Simulation summary

Task: estimate the optB88-vdW//r²SCAN+rVV10 result for triisobutylaluminium adsorbed on a full inhibitor layer of butanethiol (bound by BuSH → C4H9S* + ½ H2; 5.7 per nm²), less one molecule per cell, on clean Ru(0001) (1.57 nm² supercell) (remark: not checked against measurements).
Answer: molecular E_ads, negative for exothermic adsorption -1.16 eV

Task: estimate the rev-vdW-DF2//r²SCAN+rVV10 result for bis(ethylcyclopentadienyl)ruthenium adsorbed on a full inhibitor layer of butanoic acid (bound by nPrCOOH → C4H7O2* + ½ H2; 5.6 per nm²) on TiN (100), bare (1.78 nm² supercell) (remark: not checked against measurements).
Answer: molecular E_ads, negative for exothermic adsorption -0.52 eV

Q: What does rev-vdW-DF2//r²SCAN+rVV10 give for H2O adsorbed on a full inhibitor layer of pyrrole (bound by pyrrole → C4H4N* + ½ H2; 4.7 per nm²) on bare W(110) (1.48 nm² cell) (remark: r2SCAN+rVV10 missed its lab check on layers' densities and losses)?
A: The molecular E_ads, negative for exothermic adsorption is -0.43 eV.

Q: What does rev-vdW-DF2//r²SCAN+rVV10 give for tetrakis(dimethylamido)hafnium adsorbed on a full inhibitor layer of FC6H4NH2 (bound by FC6H4NH2 + OH* → C6H5NF* + H2O; 3.3 per nm²), less one molecule per cell, on OH-terminated amorphous HfO2 (6.7 OH nm⁻²) (1.19 nm² supercell) (remark: not checked against measurements; one patch of a glass that a learned potential made)?
A: The molecular E_ads, negative for exothermic adsorption is -0.92 eV.

Q: What does r²SCAN+rVV10 give for tetrakis(dimethylamido)hafnium adsorbed on a full inhibitor layer of aniline (bound by aniline → C6H6N* + H*; 1.4 per nm²) on a-SiO2 in the dried state (surface concentration of free OH: 1.4/nm²) with Si sites that are strained and exposed (1.45 nm² supercell) (remark: not checked against measurements; one patch of a glass that a learned potential made; the slab has a lower form)?
A: The molecular E_ads, negative for exothermic adsorption is -1.89 eV.